First-principles data

SnSi3Ge4 (Amm2), +2.4% biaxial strain in the (001) plane, other dimensions held; PET-OMAD-S (machine-learned potential); E_strained − E_unstrained: 11.86 meV atom⁻¹; average in-plane stress (tensile positive): 3.275 GPa
Ti4HfN5 (R-3m, no. 166), +1.5% uniaxial deformation along [11-20]; SevenNet-l3i5 (machine-learned potential); E_strained − E_unstrained: 2.206 meV atom⁻¹; axial stress under uniaxial loading (tensile positive): 4.678 GPa